Calculated properties

When Mg14Si5O24 (#55) (+1% biaxial strain in the (001) plane) is calculated with PET-MAD-S 1.6+D3(BJ) (machine-learned potential), the elastic strain energy is 2.069 meV atom⁻¹ and the average in-plane stress (tensile positive) is 3.394 GPa.
When yttrium selenide (Y2Se3) (#164) (+0.75% shear strain between [1-100] and [0001]) is calculated with CHGNet 0.3.0 (machine-learned potential), the elastic strain energy is 0.092 meV atom⁻¹ and the shear component of the stress tensor is 0.147 GPa.
When Ti2ZrSe5Te (#156) (+1.5% biaxial strain in the (0001) plane) is calculated with rev-vdW-DF2, the elastic strain energy is 3.326 meV atom⁻¹ and the average in-plane stress (tensile positive) is 1.562 GPa.
When SbSeI (#62) (+2.25% biaxial strain in the (001) plane) is calculated with PET-MAD-S 1.6+D3(BJ) (machine-learned potential), the elastic strain energy is 3.443 meV atom⁻¹ and the average in-plane stress (tensile positive) is 0.744 GPa.
When Au3Mg intermetallic (#139) (+2% uniaxial strain along [001], other dimensions held) is calculated with EAM (force field), the elastic strain energy is 3.095 meV atom⁻¹ and the uniaxial stress (tension positive) is 2.747 GPa.
We ran PET-OMAD-S (machine-learned potential) on V2Re7 intermetallic (#164) (-2.4% biaxial strain in the (0001) plane) and found that its elastic strain energy is 26.80 meV atom⁻¹ and its average in-plane stress (tensile positive) is -12.80 GPa.
We ran PET-OMAD-S (machine-learned potential) on Ta5Nb2 intermetallic (#139) (-1.5% biaxial strain in the (001) plane) and found that its elastic strain energy is 2.987 meV atom⁻¹ and its average in-plane stress (tensile positive) is -1.993 GPa.
We ran PET-OMat-S (machine-learned potential) on CaCuAsF (#129) (+1% uniaxial strain along [100]) and found that its elastic strain energy is 0.113 meV atom⁻¹ and its uniaxial stress (tension positive) is 0.301 GPa.
We ran PBEsol on Ag2ZnSnS3Te (#8) (+3% shear strain between [100] and [010]) and found that its elastic strain energy is 0.588 meV atom⁻¹ and its shear component of the stress tensor is 0.260 GPa.
We ran PET-OMat-S+D3(BJ) (machine-learned potential) on Ag3PSe4 (#31) (+1.6% biaxial strain in the (100) plane, other dimensions held) and found that its elastic strain energy is 3.896 meV atom⁻¹ and its average in-plane stress (tensile positive) is 1.566 GPa.
When ZnCdHg3S2Te3 (#6) (+1% biaxial strain in the (001) plane) is calculated with r²SCAN, the elastic strain energy is 1.386 meV atom⁻¹ and the average in-plane stress (tensile positive) is 0.786 GPa.
We ran r²SCAN on Ba2HgSbBi (#36) (+1.5% biaxial strain in the (001) plane, other dimensions held) and found that its elastic strain energy is 3.822 meV atom⁻¹ and its average in-plane stress (tensile positive) is 1.123 GPa.
We ran PBEsol on Na2Ba2UO2S4 (#2) (+3% biaxial strain in the (001) plane) and found that its elastic strain energy is 8.200 meV atom⁻¹ and its average in-plane stress (tensile positive) is 1.832 GPa.
We ran HSE06 on magnesium tin selenide (Mg2SnSe4) (#227) (+1.6% biaxial strain in the (001) plane, other dimensions held) and found that its elastic strain energy is 4.979 meV atom⁻¹ and its average in-plane stress (tensile positive) is 2.030 GPa.
We ran MACE-MPA-0 (machine-learned potential) on Ba2In5Al3 (P-4m2) (+1.5% biaxial strain in the (001) plane, other dimensions held) and found that its elastic strain energy is 3.057 meV atom⁻¹ and its average in-plane stress (tensile positive) is 1.116 GPa.
When zirconium platinum sulfide (Zr2PtS6) (#162) (+2% biaxial strain in the (0001) plane, other dimensions held) is calculated with LDA, the elastic strain energy is 6.348 meV atom⁻¹ and the average in-plane stress (tensile positive) is 2.522 GPa.